Simulation summary

formula; space group; method; density of states within about 0.4 eV of the Fermi level [states/eV per atom]; energy of mixing from Co2ZrSi2 and Pd2ZrSi2 in the I4/mmm structure [meV/atom]
CoPdZrSi2; F222; HISS; 0.366; 107.3